binary-encounter-Bethe (BEB) theory on Hartree-Fock orbitals with an ωB97M-V threshold gives gaseous GaCl2(dmae) (name: dichloro(2-dimethylaminoethoxo)gallium) (remark: not checked against measurements) an electron-impact ionisation rate coefficient for Maxwellian electrons at kT = 2 eV of 3.2e-16 m³/s, an electron-impact ionisation rate coefficient for Maxwellian electrons at kT = 3 eV of 3.1e-15 m³/s, an electron-impact ionisation rate coefficient for Maxwellian electrons at kT = 5 eV of 2.3e-14 m³/s and an electron-impact ionisation rate coefficient for Maxwellian electrons at kT = 10 eV of 1.3e-13 m³/s.

transition-state theory on r2SCAN+rVV10 gives bis(diethylamino)silane adsorbed on a full inhibitor layer of aniline (bound by aniline → C6H6N* + ½ H2; 1.9 per nm²) on clean ruthenium (0001) surface (1.57 nm² slab cell, gas phase at 10 Pa) (remark: not checked against measurements; with estimated vibrations) a common logarithm of the fraction of sites occupied by the intact molecule at equilibrium at 250 °C, disregarding reactions of 0.0.

LDA predicts that antipolar orthorhombic (Pbca) Hf0.5Zr0.5O2 doped with 6.25 cat.% Sn (relaxed lattice parameters and positions (zero stress), one Hf15Zr15Sn2O64 SQS, no configurational averaging) (remark: not checked against measurements) has a pseudocubic lattice parameter, shortest axis of 4.968 Å, an intermediate pseudocubic lattice parameter of 5.017 Å and a longest pseudocubic lattice constant of 5.192 Å.

r2SCAN on r2SCAN+rVV10 geometries predicts that a surface O atom (bonded to 2 Hf, and to Hf of the adsorbate; 0.7 Å below the adsorbate-free surface's top heavy atom) beside the adsorbed product of the step (O)2Hf(C5H5)(NMe2)* + H2O → (O)2Hf(C5H5)(OH)* + HNMe2 (earlier: HfCp(NMe2)3 binds at O-H and loses NMe2 as HNMe2, then the grafted group loses NMe2 as HNMe2 to another O-H) on hydroxylated monoclinic HfO2(-111), with 2.3 terminal OH and 2.3 bridging OH per nm² (coverage 0.76 per nm²) (remark: the product may have lower forms) has an initial-state Bader charge of O (no core hole) of -1.30 e and a Q_Bader of O (final state, incl. core-hole charge) of -0.79 e.

ωB97X-D3(BJ) gives gaseous Ta(NEt)F3⁺ (doublet, cation of: (ethylimido)trifluorotantalum) a Hirshfeld partial charge on tantalum of 1.19 e, a Hirshfeld charge on the ethylimido ligand of 0.23 e, a partial charge per F atom (Hirshfeld) of -0.14 e, a Hirshfeld spin on Ta of 0.12, a Hirshfeld spin population on the ethylimido ligand of 0.84 and a Hirshfeld spin on each F of 0.02.

rev-vdW-DF2 predicts that the reaction Ru(C6H6)(chd)* → Ru(cyclo[CCHCHCHCHCH])(chd)* + H* on Al-terminated RuAl(100) (chd: 1,3-cyclohexadiene) (remark: this method puts whole depositions too far uphill) has an energy change of the surface reaction, each species adsorbed on its own of -2.05 eV.

ωB97M-V//ωB97X-D3(BJ) gives gas-phase BeBr2 fragmenting into BeBr and atomic bromine (remark: not checked against measurements) a bond dissociation energy at 0 K of 4.86 eV.

PBEsol + Boltzmann transport with electron-phonon scattering gives LiAg2Al [Fm-3m] (remark: the same calculation in r2SCAN missed its lab check on Hall coefficients for a constant mean free path) an ordinary Hall coefficient for ωcτ ≪ 1 at 295 K (RH < 0 for electrons) of 0.576 ×10⁻¹⁰ m³/C and a μ_Hall (T = 295 K, e-ph scattering only) of 13 cm² V⁻¹ s⁻¹.